compound  space group  system  theory  calculated smallest valence-to-conduction band gap at the same k-point [eV]
NaSi2N3  Cmc21, No. 36  -  HSE06@PBE  5.787
NaCl (sodium chloride)  -  (001) thin film, about 14 Å thick, with Ag for the outermost Na  HSE06@PBE  4.630